With r2SCAN, we obtain for Ta4Sn (space group C2/m) a number of electrons in occupied 5d states per Ta atom of 4.0, a barycentre of the filled part of the Ta 5d band referenced to the Fermi energy of -1.99 eV, a number of electrons in occupied 5s states per Sn atom of 1.3, a barycentre of the filled part of the Sn 5s band referenced to the Fermi energy of -8.57 eV, a number of electrons in occupied 5p states per Sn atom of 2.9 and a barycentre of the filled part of the Sn 5p band referenced to the Fermi energy of -3.97 eV.